* EtCOOH adsorbed on Ru(0001), with a full layer of H in fcc hollows, coverage 0.99 per nm², intact: r2SCAN+rVV10 (remark: not checked against measurements) E$_{slab}$+ads − E$_{slab}$ − E$_{ads}$,free -0.47 eV
* MoOCl$_4$ on the (110) surface of molybdenum precovered with 10.7 oxygen atoms per nm², 1.12 nm² cell: rev-vdW-DF2 (remark: this method missed its lab check on clean surfaces; the layer rearranges into a higher form than its reference, and a lower one may exist; a pose with a barely broken bond is lower; an adsorbed state may be short-lived; it may split as it lands; the layer has a lower arrangement that the search missed) chemisorption or physisorption energy (negative if bound) -2.99 eV, E$_{ads}$ − E$_{ads}$(clean surface), positive if weaker 3.09 eV
* CoCp(CO)2 adsorbed on bare Si(100), with buckled dimers (p(2×2)), coverage 0.85 per nm², intact: rev-vdW-DF2//r2SCAN+rVV10 (remark: the same calculation in r2SCAN+rVV10 missed its lab check; partly dissociated, with a bond stretched by over 18%) E$_{slab}$+ads − E$_{slab}$ − E$_{ads}$,free -1.88 eV
* SiH$_3$ adsorbed on the hydroxylated α-Al$_2$O$_3$ (0001) surface (15.3 bridging OH nm⁻²), coverage 0.73 per nm², intact: rev-vdW-DF2//r2SCAN+rVV10 (remark: not checked against measurements) E$_{slab}$+ads − E$_{slab}$ − E$_{ads}$,free -0.28 eV
* SiMe3(NMe2) adsorbed on Si0.5Ge0.5(100)-(2×1), with one Cl on each dimer atom, coverage 0.82 per nm², intact: r2SCAN+rVV10 (remark: not checked against measurements; one random arrangement of the alloy) E$_{slab}$+ads − E$_{slab}$ − E$_{ads}$,free -0.49 eV
* pyrrole adsorbed on β-Si3N4(0001) with 6.0 NH2 and 6.0 NH per nm², coverage 0.67 per nm², intact: HSE06-D3//r2SCAN+rVV10 (remark: not checked against measurements) E$_{slab}$+ads − E$_{slab}$ − E$_{ads}$,free -0.58 eV
* EtNH2 adsorbed on amorphous SiO2 with 4.1 OH per nm², coverage 0.69 per nm², intact: r2SCAN+rVV10 (remark: this method missed its lab check; one small patch, and a learned potential made the glass; the surface is metastable, as it has a lower form) E$_{slab}$+ads − E$_{slab}$ − E$_{ads}$,free -1.12 eV
* adsorbed CH$_2$ on a bare monoclinic HfO$_2$ (-111) surface, coverage 0.76 per nm², intact: ωB97M-V//r2SCAN+rVV10 (remark: not checked against measurements; a bond of the surface opens) E$_{slab}$+ads − E$_{slab}$ − E$_{ads}$,free -3.25 eV
* Si(OEt)4 adsorbed on Ge(100)-(2×1), with one H on each dimer atom, coverage 0.78 per nm², intact: r2SCAN+rVV10 (remark: not checked against measurements) E$_{slab}$+ads − E$_{slab}$ − E$_{ads}$,free -0.57 eV
* SiCl$_3$N(CH$_3$)$_2$ adsorbed on tetragonal MoSi$_2$(110) with mixed Mo/Si termination: r2SCAN+rVV10//rev-vdW-DF2 (remark: the same calculation in rev-vdW-DF2 missed its lab check) chemisorption or physisorption energy (negative if bound) -1.53 eV, E$_{form}$ relative to CH$_4$, NH$_3$, SiH$_4$, HCl and H$_2$ gases -2.54 eV
* clean beta-phase Mo$_2$N(001) substrate after HBr adsorption, coverage 0.69 per nm², intact: rev-vdW-DF2 (remark: the same calculation in r2SCAN+rVV10 missed its lab check; the surface is metastable, as it has a lower form; at best metastable, as a reacted form is lower in r2SCAN+rVV10) E$_{slab}$+ads − E$_{slab}$ − E$_{ads}$,free -0.50 eV